Compound; System; Theory; Remark; Change in adsorption energy relative to the clean surface (positive = weaker binding) [eV]
Mo(CH2CHCH2)4 on Mo(110) with 2.9 preadsorbed CH2CHCH2 per nm²; in-plane cell area 1.75 nm²; optB88-vdW//rev-vdW-DF2; "the same calculation in rev-vdW-DF2 missed its lab check on clean surfaces; the layer rearranges into a higher form than its reference, and a lower one may exist; the search may have missed a lower arrangement of the layer; it binds differently on the clean surface"; 1.03